[PBE+D3(BJ)] α-MgCl₂ (R3̄m, rhombohedral), ultrathin sheet, 1-layer: cleaving energy = 0.2 J m⁻²
[GGA-PBE] CuInPI (I212121), neutral Cu vacancy, 32-atom cell, from the pure elements (remark: doubtful: it includes the strain energy of another functional's geometry): formation enthalpy = 0.4 eV
[HSE06@PBE] wurtzite AlSb (P63mc): calculated E_gap = 1.5 eV; vs experiment: AlSb (F-43m): band gap = 1.63 eV (300 K, bulk)
[optB88-vdW] (001) Ta₂C surface (Fd3̄m, cubic), t_film = 8.8 Å (remark: doubtful: it includes the strain energy of another functional's geometry): surface energy γ = 2.6 J m⁻²
[GGA-PBEsol] (112̄0) YTeCl surface (P6₃mc, hexagonal), t_film = 8.5 Å: IP = 5.2 eV
[GGA-PBEsol] (110) zincblende Si₀.₅Ge₀.₅ surface, 7.8 Å thick hydrogen-passivated film: IP = 4.5 eV
[SevenNet-0 (machine-learned potential)] GeSi3 (P3m1), P substituting for Si (site 8 of 12), 1 in 48: substitutional energy = -0.3 eV
[GGA-PBE] Li₂CuW₂O₈ (P1̄, triclinic), substitutional nitrogen impurity at the oxygen site (next to 1 Li and 1 W), 6.25% N-doped: lattice constant a = 5.152 Å, cell length b = 5.425 Å, unit-cell edge length c = 5.919 Å, ⟨d_NN⟩ (dopant site, 2-fold coordination) = 1.947 Å, relative change in mean atomic volume = -0.123 %